DFT results

Formula; Symmetry; Case; Functional; Remark; Result; expt.
CuO; P21/c; (021) surface; r²SCAN+U+rVV10; may be polar; surface energy 1.91 J/m2; -
alpha-GaF₃; -; -; HISS; -; "calculated band gap by HISS 9.21 eV; calculated excess of the least direct gap over the band gap by HISS 0.07 eV"; band gap 9.8 eV
Mg4Au5Hg2; I4/mmm; -; a learned potential, on a structure that the potential relaxed and DFT didn't; -; "volume by a learned potential, on a structure that it relaxed and DFT didn't 17.71 Å³ per atom; formation energy by a learned potential, on a structure that it relaxed and DFT didn't -0.393 eV per atom; energy above rivals by a learned potential, on a structure that it relaxed and DFT didn't 18 meV per atom"; -
ZnSc₂Se₄ spinel; -; -; r2SCAN; -; "density 4.70 g/cm³; energy above competing phases 14 meV/atom; cohesive energy 4.44 eV/atom"; -
Sc3CSe2; P-3m1; (01-12) surface; RPBE; -; adsorption energy of N by RPBE -0.90 eV; -
pyrochlore Tl₂Mn₂O₇; -; -; r2SCAN; -; volume 11.0 Å³/atom; -
(110) cubic Rb₂NaCrF₆ surface; Fm3̄m; -; r²SCAN+U; -; surface energy 0.54 J/m2; -
Sc2CS; R-3m; -; HSE06; -; calculated band gap 0.22 eV; -
Cs2CuVTe4; Fddd; neutral Cu vacancy, Cu-rich; r²SCAN+rVV10; -; defect formation energy 1.08 eV; -
PaPt3; P63/mmc; -; r2SCAN; -; net moment 0.00 μB/atom; -
HfCu2As2; P-3m1; -; r2SCAN; -; volume 16.9 Å³/atom; -
orthorhombic PrFeB₄; Pbam; -; r2SCAN; -; volume 10.6 Å³/atom; -
C-type Y₂O₃; -; -; HSE06; -; calculated least direct gap 5.68 eV; band gap 5.6 eV (cubic)
monoclinic Y₇Ir₁₆AsO₄₈; Cm; -; r2SCAN; -; energy of formation -1.55 eV/atom; -
hexagonal LiB; P6₃/mmc; -; r2SCAN; -; volume 10.9 Å³/atom; -
orthorhombic Mg₁₀Sb₂Te₇; Imm2; -; r²SCAN+rVV10; -; volume 32.5 Å³/atom; -
trigonal Cs₂PrTe₂Br; P3̄m1; -; r²SCAN+rVV10; -; "electrons' distance to the next band at their edge 1.82 eV; holes' least distance to the next band, among the states near their edge 0.00 eV; hole mass in the lightest direction 0.49 mₑ; distance from the holes' edge to the other spin's 0.00 eV; holes' distance to the next band at their edge 0.00 eV"; -
monoclinic Pb₄Mg₂Nb₃SbO₂₀; Pc; -; r2SCAN; -; volume 12.2 Å³/atom; -
BiMgTe; R-3m; (0001) surface; r2SCAN; -; surface energy 0.05 J/m2; -
monoclinic Ba₁₆W₇ReO₃₉N; Cm; -; HSE06; -; net moment 0.00 μB/atom; -
Rh2PtSn; R-3m; -; r2SCAN; -; bulk modulus 222 GPa; -
orthorhombic HfZrC; Imma; neutral C vacancy (VC), under carbon-rich conditions; r2SCAN; -; defect formation energy 3.45 eV; -
monoclinic AuPO₃; C2/c; -; r²SCAN+rVV10; -; "shear modulus 13 GPa; Young's modulus 34 GPa"; -
monoclinic Co₄Sc₃GaCr₄O₁₆; P2; -; HSE06; -; "calculated least direct gap 3.95 eV; calculated band gap with spin-orbit coupling 3.92 eV"; -
(311) orthorhombic Pb₂TiO₆ surface; Pbcn; -; r²SCAN+rVV10; -; "semilocal ionisation energy 7.85 eV; semilocal electron affinity 6.62 eV"; -
tetragonal K₂SbH; I4mm; -; derived from HSE06, and from the study of doping limits (r²SCAN+rVV10, against HSE06's band edges); -; span between the two doping limits 0.94 eV; -
MgZn2TeSe2; I-4m2; -; HSE06; -; calculated least direct gap 2.31 eV; -
monoclinic LiCaCd₃InO₆; C2; -; HSE06; -; "calculated least direct gap 2.75 eV; calculated band gap with spin-orbit coupling 2.53 eV"; -
monoclinic Li₁₂Nb₄O₁₅(O₂); Cm; -; HSE06; -; "calculated least direct gap 5.25 eV; calculated band gap with spin-orbit coupling 5.20 eV; density 3.94 g/cm³; energy above competing phases 45 meV/atom"; -
trigonal Ag₂Hg₂PdF₁₈; P3̄; -; HSEsol; -; net moment 0.00 μB/atom; -
monoclinic Cd₂In₂Te₅; P2₁; -; DD-r²SCANH with spin-orbit coupling; -; excess of the least direct gap over the band gap by DD-r2SCANH 0.00 eV; -
triclinic KMg₆AlGe₃O₁₃(OH)F; P1̄; -; r2SCAN; -; volume 11.8 Å³/atom; -